Calculated properties

crystal & symmetry & system & observed & functional & result \\
\hline
Nb3VO8 & P-4m2 & - & - & DFT (r2SCAN) & crystallographic density D$_{x}$ 5.19 g/cm^3; cohesive energy of the solid 6.63 eV per atom; total density of states (TDOS) at E$_{F}$ 0.32 per eV per atom \\
Y5AsTe4 & I4/mmm & - & - & r²SCAN+rVV10 & crystallographic density D$_{x}$ 6.09 g/cm^3; E$_{compound}$ − E$_{competing}$ phases 35 meV/atom; cohesive energy of the solid 5.11 eV per atom; total density of states (TDOS) at E$_{F}$ 0.40 per eV per atom \\
rhombohedral boron nitride & - & - & density 2.25 g/cm³ (rhombohedral) & optB86b-vdW & crystallographic density D$_{x}$ 2.32 g/cm^3; E$_{compound}$ − E$_{competing}$ phases 7 meV/atom \\
ZnPo & F-43m & - & density 7.2 g/cm³ (sphalerite) & r²SCAN+rVV10 & crystallographic density D$_{x}$ 7.33 g/cm^3; E$_{compound}$ − E$_{competing}$ phases -260 meV/atom; cohesive energy of the solid 2.34 eV per atom \\
gallium vanadate & P$\bar{1}$ & - & - & r²SCAN+U & crystallographic density D$_{x}$ 4.08 g/cm^3; E$_{compound}$ − E$_{competing}$ phases -20 meV/atom \\
BaCa2Bi3 & P63/mcm & - & - & rev-vdW-DF2 & crystallographic density D$_{x}$ 6.21 g/cm^3; E$_{compound}$ − E$_{competing}$ phases 69 meV/atom; total density of states (TDOS) at E$_{F}$ 0.12 per eV per atom \\
silver niobate & R3c & - & AgNbO3 (perovskite type): density 6.782 g/cm³ (X-ray cell volume) & DFT (r2SCAN) & crystallographic density D$_{x}$ 6.73 g/cm^3; E$_{compound}$ − E$_{competing}$ phases 15 meV/atom; cohesive energy of the solid 5.64 eV per atom \\
TiAuIn & F-43m & - & - & DFT (r2SCAN) & crystallographic density D$_{x}$ 9.60 g/cm^3; E$_{compound}$ − E$_{competing}$ phases 4 meV/atom; cohesive energy of the solid 3.89 eV per atom \\
LiY$_{2}$AlB$_{8}$ & Amm2 & - & - & DFT (r2SCAN) & crystallographic density D$_{x}$ 4.08 g/cm^3; cohesive energy of the solid 5.78 eV per atom; total density of states (TDOS) at E$_{F}$ 0.154 per eV per atom \\
Nb$_{11}$VO$_{12}$ & I4/mmm & - & - & r²SCAN+U & crystallographic density D$_{x}$ 7.07 g/cm^3; E$_{compound}$ − E$_{competing}$ phases 14 meV/atom; total density of states (TDOS) at E$_{F}$ 0.29 per eV per atom \\
SeO2 & Pna21 & - & SeO2 (selenolite, tetragonal, P42/mbc): density 4.161 g/cm³ (299 K, X-ray diffraction) & r²SCAN+rVV10 & crystallographic density D$_{x}$ 4.26 g/cm^3; E$_{compound}$ − E$_{competing}$ phases 31 meV/atom; cohesive energy of the solid 3.52 eV per atom \\
Ba8Pb3Bi4PtO24 & R-3 & - & - & r²SCAN+rVV10 & crystallographic density D$_{x}$ 8.31 g/cm^3; E$_{compound}$ − E$_{competing}$ phases 22 meV/atom; cohesive energy of the solid 4.79 eV per atom; total density of states (TDOS) at E$_{F}$ 0.26 per eV per atom \\
copper monotelluride & P$\bar{3}$m1 & - & CuTe (vulcanite, Pmmn): density 7.1 g/cm³ (calculated from X-ray cell) & r²SCAN+D4 & crystallographic density D$_{x}$ 6.73 g/cm^3; E$_{compound}$ − E$_{competing}$ phases 16 meV/atom; total density of states (TDOS) at E$_{F}$ 0.53 per eV per atom \\
PtTe & R$\bar{3}$m & - & - & r²SCAN+D4 & crystallographic density D$_{x}$ 10.98 g/cm^3; total density of states (TDOS) at E$_{F}$ 0.486 per eV per atom \\
Zn$_{3}$Ti$_{4}$N$_{7}$ & R3 & - & - & DFT (r2SCAN) & crystallographic density D$_{x}$ 4.80 g/cm^3; E$_{compound}$ − E$_{competing}$ phases 104 meV/atom; cohesive energy of the solid 5.14 eV per atom; total density of states (TDOS) at E$_{F}$ 0.38 per eV per atom \\
NbCu$_{2}$ & P6/mmm & without spin polarization & - & DFT (r2SCAN) & crystallographic density D$_{x}$ 9.02 g/cm^3; cohesive energy of the solid 4.76 eV per atom; total density of states (TDOS) at E$_{F}$ 0.254 per eV per atom \\
CaGeN$_{2}$ & Pca2$_{1}$ & - & - & DFT (r2SCAN) & crystallographic density D$_{x}$ 4.32 g/cm^3; E$_{compound}$ − E$_{competing}$ phases -141 meV/atom; cohesive energy of the solid 4.67 eV per atom \\
Co3Si2P4 & P21/c & - & - & DFT (r2SCAN) & crystallographic density D$_{x}$ 5.11 g/cm^3; E$_{compound}$ − E$_{competing}$ phases 101 meV/atom; cohesive energy of the solid 4.51 eV per atom; total density of states (TDOS) at E$_{F}$ 0.14 per eV per atom \\
CuMg2Se6 & P-3 & - & - & r²SCAN+rVV10 & crystallographic density D$_{x}$ 5.11 g/cm^3; E$_{compound}$ − E$_{competing}$ phases 36 meV/atom; cohesive energy of the solid 3.35 eV per atom; total density of states (TDOS) at E$_{F}$ 0.34 per eV per atom \\
PbSnO3 & R3c & - & PbSnO3 (phase not stated): density 8.1 g/cm³ & r²SCAN+rVV10 & crystallographic density D$_{x}$ 9.21 g/cm^3; E$_{compound}$ − E$_{competing}$ phases 39 meV/atom; cohesive energy of the solid 4.68 eV per atom \\
Ca$_{2}$GeS$_{4}$ & Pnma & - & density 2.66 g/cm³ (orthorhombic, calculated from X-ray cell) & r²SCAN+rVV10 & crystallographic density D$_{x}$ 2.66 g/cm^3; E$_{compound}$ − E$_{competing}$ phases -21 meV/atom; cohesive energy of the solid 4.58 eV per atom \\
Cs$_{2}$Rb$_{8}$Cr$_{11}$Te$_{16}$ & P1 & - & - & DFT (r2SCAN) & crystallographic density D$_{x}$ 4.39 g/cm^3; E$_{compound}$ − E$_{competing}$ phases 35 meV/atom; cohesive energy of the solid 2.95 eV per atom \\
Ba$_{4}$Al$_{7}$Ge$_{16}$ & P$\bar{4}$3n & - & - & DFT (r2SCAN) & crystallographic density D$_{x}$ 4.93 g/cm^3; cohesive energy of the solid 3.90 eV per atom; total density of states (TDOS) at E$_{F}$ 0.207 per eV per atom \\
KNbSe$_{2}$ & P6$_{3}$/mmc & - & - & r²SCAN+rVV10 & crystallographic density D$_{x}$ 5.34 g/cm^3; E$_{compound}$ − E$_{competing}$ phases 10 meV/atom; cohesive energy of the solid 4.47 eV per atom \\